First-principles data

When the reaction Si-O + HCl → Si-Cl + H-O of one molecule with one Si-O bond in borosilicate glass with four B to 15 Si (modelled as Si30B8O72) (at one 1.63 Å bond picked for a low product, with the attacked Si bonded to 4 O, and the leaving O to 1 B and 1 Si at an angle of 137° to the bond, at the transition state) is calculated with r²SCAN+rVV10 (remark: the glass is a bond-switching model), the Bader charge on the attacked Si atom is 3.23 e, the QTAIM charge of the leaving O atom is -1.54 e, the Bader charge of the molecule-derived Cl is -0.64 e and the AIM charge on the hydrogen atom being transferred is 0.58 e.

When the reaction SiCl3* → SiCl2* + Cl* (further dissociation; following Si2Cl6 → SiCl3* + SiCl3*; the grafted Si is bonded to no atom of the surface; SiCl3 = trichlorosilyl) on TiN(100) surface, no adsorbates or surface termination groups (periodic surface cell, 1.16 nm²) is calculated with RPBE//r²SCAN+rVV10 (remark: not checked against measurements; its electronic state is in doubt), the energy of the products relative to the reactants is 0.44 eV.

When vacancy-mediated diffusion of substitutional S paired with a vacancy on the Al sublattice along the Σ3 (112)[11̄0] symmetric tilt boundary of CsCl-type RuAl is calculated with r2SCAN (remark: not checked against measurements; the defect's lowest form includes an antisite, and might come apart; not relaxed in its magnetic state; a lower path may exist), the minimum migration barrier over directions, relative to the bulk value is -0.78 eV and the migration barrier in the easiest direction minus the bulk's, plus the segregation energy is -1.15 eV.

We ran TASK on a Se vacancy with added H near the interface of amorphous Al2O3 on monolayer WSe2 (1.6 Å into the monolayer WSe2 from interface 1) (remark: one site in one model; the passivant doesn't stay bonded at the defect; includes a wider rearrangement of the stack; the defect moves or rebonds away from this site; its depth differs with its charge; the same calculation in HSE06 missed its lab check) and found that its ε(+1/0) − E_VBM (monolayer WSe₂) is 1.23 eV and its ε(0/-1) − E_VBM (monolayer WSe₂) is 0.94 eV.